Computed values

- Bi2RuFeO6 [C2/m], at 3 GPa: r2SCAN near-Fermi-level density of states (DOS, window half-width ≈ 0.2 eV) 0.306 states/eV per atom, DOS spin polarization near E_F -85.65 %, maximum spin magnetic moment on a single atom 3.994 Bohr magnetons
- rhombohedral CdMnAsCl [R3m], biaxially strained by +2% in the (10-10) plane: PBE (remark: not the ground state) near-Fermi-level density of states (DOS, window half-width ≈ 0.2 eV) 0.405 states/eV per atom, average band velocity magnitude at E_F 2.750 10⁵ m/s, DOS spin polarization near E_F -43.22 %, maximum spin magnetic moment on a single atom 4.146 Bohr magnetons, energy relative to the unstrained structure 2.681 meV per atom, average in-plane stress (tensile positive) 0.822 GPa
- FePdNi [Imm2], -3% uniaxial strain along [010], other dimensions held: PBEsol near-Fermi-level density of states (DOS, window half-width ≈ 0.2 eV) 0.702 states/eV per atom, average band velocity magnitude at E_F 3.762 10⁵ m/s, DOS spin polarization near E_F -53.71 %, maximum spin magnetic moment on a single atom 2.818 Bohr magnetons, energy relative to the unstrained structure 9.542 meV per atom, uniaxial tensile stress (negative in compression) -8.313 GPa
- B2 AuZn, under +1.5% shear between [001] and [110]: LDA near-Fermi-level density of states (DOS, window half-width ≈ 0.2 eV) 0.228 states/eV per atom, average band velocity magnitude at E_F 15.32 10⁵ m/s, energy relative to the unstrained structure 0.725 meV per atom, shear stress 0.984 GPa
- WNbS4 [P-6m2]: PBEsol near-Fermi-level density of states (DOS, window half-width ≈ 0.2 eV) 0.422 states/eV per atom
- ZrWGe [P3m1]: PW91 near-Fermi-level density of states (DOS, window half-width ≈ 0.2 eV) 0.540 states/eV per atom, average band velocity magnitude at E_F 3.624 10⁵ m/s
- Hf4CN3 [I4/mmm], at 16 GPa: PBEsol near-Fermi-level density of states (DOS, window half-width ≈ 0.2 eV) 0.246 states/eV per atom
- trigonal Sr2VSnS6 [P-3m1], pressure: 1.5 GPa: PBEsol near-Fermi-level density of states (DOS, window half-width ≈ 0.2 eV) 0.333 states/eV per atom, DOS spin polarization near E_F 93.06 %, maximum spin magnetic moment on a single atom 1.046 Bohr magnetons